Simulation summary

According to r²SCAN, HgZnS$_{2}$(10-10) (space group P6$_{3}$mc) (6.8 Å thin film) has a surface energy of 0.33 J/m^2.

According to PET-MAD-S 1.6 (machine-learned potential), TiSi(010) (space group Cmmm) (6.3 Å thin film) has a surface energy of 1.28 J/m^2.

At the PBE level, ε-FeSi-type NiSi(001) (8.9 Å thin film) (remark: doubtful: it includes the strain energy of another functional's geometry) shows a surface energy of 0.74 J/m^2.

At the RPBE level, HfCoNiSi$_{2}$(100) (space group I-4m2) (7.5 Å thin film) (remark: doubtful: it includes the strain energy of another functional's geometry) shows a surface energy of 2.31 J/m^2.